Computed values

Formula; System; Functional; Electron work function [eV]
TaHf3S6Se2; two-dimensional structure, +3% biaxial strain in its plane; GGA-PBEsol; 5.22
PdTa2Se6; two-dimensional structure, +1.6% uniaxial strain in its plane, at right angles to a shortest lattice vector, other dimensions held; GGA-PBEsol; 5.15